Within r2SCAN+rVV10, hexagonal SrIn2P2(0001) deposited on rhombohedral Al2O3(0001) is found to have an ideal work of separation of 0.831 J m-2, a shortest nearest-neighbor distance across the interface of 2.22 angstrom and an interface dipole potential step ΔV of -0.0403 eV.

orthorhombic MgTi2O5(110) deposited on cubic BaTe(100) was studied in r2SCAN+rVV10, where its ideal work of separation equals 0.836 J m-2, its shortest nearest-neighbor distance across the interface equals 2.60 angstrom and its interface dipole potential step ΔV equals 0.0581 eV.

Within r2SCAN+rVV10, Pnma PtSi(100) on I-42d CuBSe2(110) (remark: this method failed a lab check: work of separation) is found to have an ideal work of separation of 1.04 J m-2.

zircon-type GdVO4(100) deposited on trigonal Mg3Nb6O11(10-10) was studied in r2SCAN+rVV10, where its ideal work of separation equals 1.62 J m-2, its shortest nearest-neighbor distance across the interface equals 1.97 angstrom and its interface dipole potential step ΔV equals 0.579 eV.

body-centered tetragonal In(110) deposited on L12 NbRh3(100), fit 2 was studied in r2SCAN+rVV10, where its ideal work of separation equals 3.50 J m-2, its shortest nearest-neighbor distance across the interface equals 2.61 angstrom and its CPD equals -0.596 eV.

Within r2SCAN+rVV10, tetragonal FePt(101) deposited on MAX-phase Ti2GaN(0001) is found to have an ideal work of separation of 5.14 J m-2, a shortest nearest-neighbor distance across the interface of 2.50 angstrom and a CPD of -0.0695 eV.

Im-3m Li(110) on C2/m Nb2Se(001), fit 2 was studied in r2SCAN+rVV10, where its ideal work of separation equals 1.18 J m-2, its shortest nearest-neighbor distance across the interface equals 2.41 angstrom and its CPD equals -0.463 eV.

Within r2SCAN+rVV10, fcc Pb(110) deposited on monoclinic MoO2(10-1) is found to have an ideal work of separation of 0.954 J m-2, a shortest nearest-neighbor distance across the interface of 2.33 angstrom and a CPD of -0.959 eV.

Within r2SCAN+rVV10, marcasite-type NiSb2(010) deposited on hexagonal TaB2(10-11) is found to have an ideal work of separation of 1.26 J m-2, a shortest nearest-neighbor distance across the interface of 2.17 angstrom and a CPD of 0.246 eV.

PbFCl-type NdSF(001) deposited on orthorhombic Ta3N5(001) was studied in r2SCAN+rVV10, where its ideal work of separation equals 0.785 J m-2, its shortest nearest-neighbor distance across the interface equals 2.48 angstrom and its interface dipole potential step ΔV equals 0.384 eV.

tetragonal CdGeAs2(110) deposited on tetragonal BaS3(001) was studied in r2SCAN+rVV10, where its ideal work of separation equals 0.606 J m-2, its shortest nearest-neighbor distance across the interface equals 2.30 angstrom and its interface dipole potential step ΔV equals 0.0372 eV.

Within r2SCAN+rVV10, 1:2 ordered perovskite Ba3MgNb2O9(10-12) deposited on rhombohedral MoS2(0001), fit 2 is found to have an ideal work of separation of 0.395 J m-2, a shortest nearest-neighbor distance across the interface of 2.77 angstrom and an interface dipole potential step ΔV of -0.223 eV.

Within r2SCAN+rVV10, a Rh(111)/Li-terminated LiAlO2(101) stack (remark: this method failed a lab check: a work of adhesion's change between two substrates) is found to have an ideal work of separation of 0.860 J m-2, a work of adhesion (capped at twice the metal surface energy) of 0.859 J m-2 and a Young contact angle θ_Y of 133 °.

Within r2SCAN+rVV10, rhombohedral LiCoO2(0001) deposited on rock-salt HoN(100) is found to have an ideal work of separation of 1.36 J m-2, a shortest nearest-neighbor distance across the interface of 1.88 angstrom and an interface dipole potential step ΔV of -1.57 eV.

orthorhombic InVO4(011) deposited on cubic PbTiO3(100) was studied in r2SCAN+rVV10, where its ideal work of separation equals 1.26 J m-2, its shortest nearest-neighbor distance across the interface equals 1.97 angstrom and its interface dipole potential step ΔV equals 0.751 eV.

Within r2SCAN+rVV10, R-3m Sb2Te2Se(0001) on C2/c BiVO4(010) is found to have an ideal work of separation of 0.319 J m-2, a shortest nearest-neighbor distance across the interface of 3.14 angstrom and an interface dipole potential step ΔV of -0.404 eV.